First-principles data

When rhombohedral ordered IrAsSe0.75S0.25 (R3) is calculated with DFT-r2SCAN, the hole mass (harmonic mean over directions) is 0.473 m_e. When In3Ga2Al2P7 (R3m) is calculated with DFT-r2SCAN, the hole mass (harmonic mean over directions) is 0.261 m_e. We ran DFT-PBEsol on triclinic SrAs2SeS3 (P1) (remark: doubtful: it relaxed to a cell whose proportions differ from the given one's by over 8%) and found that its hole mass (harmonic mean over directions) is 1.096 m_e, its shear modulus (Hill average) is 7.53 GPa, its Young's modulus (Hill average) is 20.07 GPa, its highest zone-centre vibration of the computed cell is 396.7 cm⁻¹, its energy of mixing from SrAs2S4 and SrAs2Se4 in the P1 structure is 0.027 meV/atom and its Poisson's ratio (Hill average) is 0.333. We ran TASK on trigonal PtSn2S4Se2 (P3m1) and found that its hole mass (harmonic mean over directions) is 1.568 m_e.